DFT results

At the DFT-r2SCAN level, tetragonal Sr2CuAu3As4 [P-4m2, tetragonal] shows a Sr 4d PDOS at E_F (states/eV/Sr atom) of 0.16, a Cu 3d PDOS at E_F (states/eV/Cu atom) of 0.18, an Au 5d PDOS at E_F (states/eV/Au atom) of 0.16, an As 4s PDOS at E_F (states/eV/As atom) of 0.029 and an As 4p PDOS at E_F (states/eV/As atom) of 0.49.
According to r2SCAN+U, rhombohedral Mn6VO12 [R-3, rhombohedral] has a Mn 3d PDOS at E_F (states/eV/Mn atom) of 0.31, a V 3d PDOS at E_F (states/eV/V atom) of 0.21 and an O 2p PDOS at E_F (states/eV/O atom) of 0.29.
At the r2SCAN+rVV10 level, triclinic C4H8AsOPS2 [P-1, triclinic] shows an average QTAIM charge of C of -0.37 e, an average QTAIM charge of H of 0.07 e, an average QTAIM charge of As of 0.68 e, an average QTAIM charge of P of 2.44 e, an average QTAIM charge of O of -1.50 e and an average QTAIM charge of S of -0.35 e.
At the r2SCAN+rVV10 level, orthorhombic Ba2ZnZrSe5 [Cmc21, orthorhombic] shows an occupied Se 4p band center relative to the valence band maximum of -1.94 eV.